{"formula": "tetragonal Bi2NiO6", "sg": "P42/mnm, #136", "xc": "r²SCAN+U", "Bi-projected ⟨ω_ph⟩ [cm^-1]": 152, "Ni-projected ⟨ω_ph⟩ [cm^-1]": 214, "O-projected ⟨ω_ph⟩ [cm^-1]": 407}
{"formula": "tetragonal Sn4S5", "sg": "I4/m, #87", "xc": "r²SCAN+rVV10", "Sn-projected ⟨ω_ph⟩ [cm^-1]": 92, "S-projected ⟨ω_ph⟩ [cm^-1]": 158}
{"formula": "hexagonal ferric iodate (Fe(IO3)3)", "sg": "P63, #173", "xc": "r2SCAN", "Fe-projected ⟨ω_ph⟩ [cm^-1]": 237, "I-projected ⟨ω_ph⟩ [cm^-1]": 188, "O-projected ⟨ω_ph⟩ [cm^-1]": 411}
{"formula": "monoclinic Cs3VO(CO3)(O2)2", "sg": "Cm, #8", "xc": "r2SCAN", "Cs-projected ⟨ω_ph⟩ [cm^-1]": 61, "V-projected ⟨ω_ph⟩ [cm^-1]": 393, "C-projected ⟨ω_ph⟩ [cm^-1]": 990, "O-projected ⟨ω_ph⟩ [cm^-1]": 441}
{"formula": "monoclinic Sr2InHfO6", "sg": "P21/c, #14", "xc": "r2SCAN", "phonon band center [cm^-1]": 265, "Debye temperature from the mean phonon frequency [K]": 509, "width of the widest forbidden frequency range between phonon bands [cm^-1]": 58, "zero-point energy (ZPE) [meV atom⁻¹]": 49.3, "specific heat at constant volume at 298 K [J/(g K)]": 0.375}
{"formula": "rhombohedral Sr3FeRhO6", "sg": "R-3c, #167", "xc": "r²SCAN+U", "Sr-projected ⟨ω_ph⟩ [cm^-1]": 148, "Fe-projected ⟨ω_ph⟩ [cm^-1]": 232, "Rh-projected ⟨ω_ph⟩ [cm^-1]": 262, "O-projected ⟨ω_ph⟩ [cm^-1]": 393}
{"formula": "CuMnHfSe4", "sg": "Imma", "xc": "r2SCAN", "phonon band center [cm^-1]": 137, "Debye temperature from the mean phonon frequency [K]": 263, "width of the widest forbidden frequency range between phonon bands [cm^-1]": 0, "zero-point energy (ZPE) [meV atom⁻¹]": 25.5, "specific heat at constant volume at 298 K [J/(g K)]": 0.273}
{"formula": "cubic ZrRu3C", "sg": "Pm-3m, #221", "xc": "r2SCAN", "Zr-projected ⟨ω_ph⟩ [cm^-1]": 162, "Ru-projected ⟨ω_ph⟩ [cm^-1]": 182, "C-projected ⟨ω_ph⟩ [cm^-1]": 592}
{"formula": "monoclinic indium antimonate (InSbO4)", "sg": "P21/c, #14", "xc": "r2SCAN", "In-projected ⟨ω_ph⟩ [cm^-1]": 175, "Sb-projected ⟨ω_ph⟩ [cm^-1]": 241, "O-projected ⟨ω_ph⟩ [cm^-1]": 465}
{"formula": "hexagonal Sr3MnN3", "sg": "P63/m, #176", "xc": "r2SCAN", "Sr-projected ⟨ω_ph⟩ [cm^-1]": 123, "Mn-projected ⟨ω_ph⟩ [cm^-1]": 274, "N-projected ⟨ω_ph⟩ [cm^-1]": 373}
{"formula": "orthorhombic KSr4(BO3)3", "sg": "Ama2, #40", "xc": "r2SCAN", "K-projected ⟨ω_ph⟩ [cm^-1]": 120, "Sr-projected ⟨ω_ph⟩ [cm^-1]": 149, "B-projected ⟨ω_ph⟩ [cm^-1]": 887, "O-projected ⟨ω_ph⟩ [cm^-1]": 447}
{"formula": "cubic Ca4Ag3F12", "sg": "Im-3, #204", "xc": "r2SCAN", "phonon band center [cm^-1]": 206, "Debye temperature from the mean phonon frequency [K]": 395, "width of the widest forbidden frequency range between phonon bands [cm^-1]": 13, "zero-point energy (ZPE) [meV atom⁻¹]": 38.3, "specific heat at constant volume at 298 K [J/(g K)]": 0.601}
{"formula": "trigonal Sr5Nb4O15", "sg": "P-3c1, #165", "xc": "r2SCAN", "Sr-projected ⟨ω_ph⟩ [cm^-1]": 130, "Nb-projected ⟨ω_ph⟩ [cm^-1]": 259, "O-projected ⟨ω_ph⟩ [cm^-1]": 405}
{"formula": "tetragonal CuNiFeF6", "sg": "P42nm, #102", "xc": "r²SCAN+U", "Cu-projected ⟨ω_ph⟩ [cm^-1]": 194, "Ni-projected ⟨ω_ph⟩ [cm^-1]": 232, "Fe-projected ⟨ω_ph⟩ [cm^-1]": 225, "F-projected ⟨ω_ph⟩ [cm^-1]": 284}
{"formula": "rhombohedral LiGaGeO4", "sg": "R-3, #148", "xc": "r2SCAN", "Li-projected ⟨ω_ph⟩ [cm^-1]": 438, "Ga-projected ⟨ω_ph⟩ [cm^-1]": 252, "Ge-projected ⟨ω_ph⟩ [cm^-1]": 296, "O-projected ⟨ω_ph⟩ [cm^-1]": 481}
{"formula": "tetragonal Tl5Hg2I4Br5", "sg": "I4/mcm, #140", "xc": "r²SCAN+rVV10", "Tl-projected ⟨ω_ph⟩ [cm^-1]": 39, "Hg-projected ⟨ω_ph⟩ [cm^-1]": 60, "I-projected ⟨ω_ph⟩ [cm^-1]": 68, "Br-projected ⟨ω_ph⟩ [cm^-1]": 86}